Formula, Symmetry, System, Method, Calculated Eg [eV]
USb2O6, #12, "free-standing 2D crystal, number of layers: 2", HSE06+D3(BJ), 3.12
LaNiSnSi, #63, "(0 0 1) surface plane, d_slab = 4.3 Å", SOGGA, 0.00